Calculated properties

[MS-PBEl] Zr2WSi2 in P4/mbm, tetragonal, (100)-oriented surface, 13.3 Å film: DOS within ~0.2 eV of EF = 0.679 states/eV per atom
[AM05] TaCu in P4/nmm, tetragonal, (110)-oriented surface, 7.9 Å film: DOS within ~0.2 eV of EF = 0.867 states/eV per atom
[r2SCAN] HfPd5Cu2 in I4/mmm, tetragonal: DOS within ~0.2 eV of EF = 0.214 states/eV per atom
[r2SCAN] MgYAu2Zn2 in P-3m1, trigonal, (11-20)-oriented surface, 8.9 Å film: DOS within ~0.2 eV of EF = 0.465 states/eV per atom
[mTASK] monoclinic molybdenum(IV) telluride, two-dimensional structure, 2 layers (remark: doubtful: the average over energy may be far from the value at the Fermi level itself, and can even change the other way): DOS within ~0.2 eV of EF = 0.145 states/eV per atom
[r2SCAN] SrIn2Bi in Pmmn, orthorhombic, (100)-oriented surface, 4.9 Å film: DOS within ~0.2 eV of EF = 0.382 states/eV per atom
[PBEsol] La2NiGaSi2 in Imm2, orthorhombic, (100)-oriented surface, 4.1 Å film: DOS within ~0.2 eV of EF = 0.843 states/eV per atom
[PBEsol] V3S4 in C2/m, (010) surface, 6.4 Å film (remark: not the ground state): DOS within ~0.2 eV of EF = 0.680 states/eV per atom, spin polarization ratio near the Fermi energy = 22.17 %, highest spin magnetic moment among all atomic sites = 0.992 μB
[r²SCAN-L] La3CoAl3Si2 in P-62m, hexagonal: DOS within ~0.2 eV of EF = 0.408 states/eV per atom
[v2-sregTM] Ru2PtGa3 in P4/mmm: DOS within ~0.2 eV of EF = 0.412 states/eV per atom
[PBEsol] NiSn6Bi in C2/m, (110) surface, 3.4 Å film: DOS within ~0.2 eV of EF = 0.566 states/eV per atom
[v2-sregTM] BaNi3 in R-3m: DOS within ~0.2 eV of EF = 0.932 states/eV per atom, Fermi velocity averaged over the Fermi surface = 2.815 10⁵ m/s